First-principles data

Within r2SCAN+U+rVV10, Fe2RbCsCl8 (space group C2/m, no. 12) is found to have a magnetic moment per atom of 0.00 Bohr magnetons per atom.
Within r2SCAN meta-GGA, Mo7Ta (space group Pmmm, no. 47) is found to have an ε1 at 633 nm of 0.12 and an imaginary part of the relative permittivity at 633 nm of 29.
CuCo2Y5 (space group I4/mcm, no. 140) was studied in r2SCAN meta-GGA, where its Y 4d partial density of states at the Fermi level per eV per Y atom equals 0.96, its Co 3d partial density of states at the Fermi level per eV per Co atom equals 0.46 and its Cu 3d partial density of states at the Fermi level per eV per Cu atom equals 0.083.
Nb3Te5 (space group P1, no. 1) was studied in r2SCAN+rVV10, where its magnetic moment per atom equals 0.00 Bohr magnetons per atom.
Within r2SCAN meta-GGA, Au3Pd3Mg (space group P6_3/m, no. 176) is found to have a CIELAB lightness L* of 82, an a* of 1, a color parameter b* of 5 and a C*ab of 5.
Within r2SCAN meta-GGA, TiRhZn2 (space group P21/m) is found to have an occupation n_3d per Ti atom of 3.0, a mean energy of the filled titanium 3d states measured from the Fermi level of -2.14 eV, an occupation n_4d per Rh atom of 8.5, a mean energy of the filled rhodium 4d states measured from the Fermi level of -3.08 eV, an occupation n_3d per Zn atom of 10 and a mean energy of the filled zinc 3d states measured from the Fermi level of -7.58 eV.
CdCl2·2H2O (space group C2/m) was studied in r2SCAN+rVV10, where its occupation n_4d per Cd atom equals 10, its Cd 4d-band center vs. VBM (occupied states) equals -6.14 eV, its occupation n_2p per O atom equals 5.1, its O 2p-band center vs. VBM (occupied states) equals -3.78 eV, its occupation n_1s per H atom equals 0.3 and its H 1s-band center vs. VBM (occupied states) equals -6.77 eV.
Within HSE06 hybrid DFT, C21H15ClO2S (space group P-1, no. 2) is found to have a computed band gap of 3.24 eV.
Within r2SCAN meta-GGA, ZnNi2Nb (space group Pmmn, no. 59) is found to have a log-log slope of magnetic moment versus volume of 1.62 and a bulk modulus −V(∂P/∂V) of 192 GPa.
Within r2SCAN meta-GGA, Rh5SrSb3 (space group Cmcm, no. 63) is found to have a distance between the nearest rhodium and antimony atoms of 2.51 Å and a distance between the nearest strontium and antimony atoms of 3.47 Å.
Within r2SCAN meta-GGA, CdAu2Ca5 (space group I4/mcm, no. 140) is found to have an unscreened Drude plasma energy of 3.20 eV, a smallest principal value of unscreened ħω_p of 2.99 eV, a lowest plasmon frequency of 8.65 eV, a plasmonic quality factor −ε1/ε2 at 633 nm of 1.2, an absorptance averaged over the solar spectrum in the opaque limit of 28 % and a luminous transmittance T_lum for a 10 nm thin film of 46 %.
Within r2SCAN meta-GGA, V5Se2S6 (space group C2/m) is found to have an electron density-of-states effective mass of 2.6 m0, an effective density of states in the conduction band at 300 K of 1.1e+20 per cm³, an energy separation to the next conduction band of the same spin of 0.02 eV, a ΔE from CBM to opposite-spin CBM of 0.16 eV, an effective mass of a hole (m*h) of 1.8 m0 and a hole DOS effective mass of 2.7 m0.